Simulation summary

Calculations on Sn3AgNi3 in Cm with DFT (r2SCAN) (remark: doubtful: it includes the strain energy of another functional's geometry) yield a formation energy of -0.05 eV per atom.

Calculations on Cd5Zn2Se2Te5 in R3m with vdW-DF2 (remark: doubtful: it includes the strain energy of another functional's geometry) yield a formation energy of -0.44 eV per atom.

With SevenNet-0 (machine-learned potential), we obtain for AuCs4H3 in Fmmm a formation energy of -0.19 eV per atom.

With DFT (LDA), we obtain for Sn2In6Ba in P4/mmm a formation energy of -0.19 eV per atom.

With r2SCAN+D3(BJ), we obtain for MgGeO3 (magnesium metagermanate) in P21/m a formation energy of -2.37 eV per atom. In the lab, MgGeO3 (phase not stated) shows a formation enthalpy of -1208.3 kJ/mol (298 K).

With hybrid DFT (HSE06), we obtain for Mg2SrSb2O8 in R-3 a formation energy of -2.01 eV per atom.

Calculations on YPd4Cu2Si in R-3m with DFT-PBEsol yield a formation energy of -0.55 eV per atom.

With hybrid DFT (HSE06), we obtain for Pd3In2 in P-3m1 a formation energy of -0.55 eV per atom.